Simulation summary

## Fe8NiTe8 (Cmm2)
r2SCAN results
formation energy per atom: -0.11 eV/atom